First-principles data

| formula | symmetry | method | remark | result |
|---|---|---|---|---|
| Cd3Mg3S2Te4 | #156 | GGA-PBEsol | without LO-TO splitting | top optical phonon 367 cm-1 |
| CoAu2Sn4 | #12 | r²SCAN | - | density of states within about 0.2 eV of the Fermi level 0.436 states/eV per atom |
| BaMoBiO6 | #149 | HSE06 | - | computed band gap 0.00 eV |
| ZrIr2SiGe | #107 | r²SCAN | - | density of states within about 0.4 eV of the Fermi level 0.340 states/eV per atom |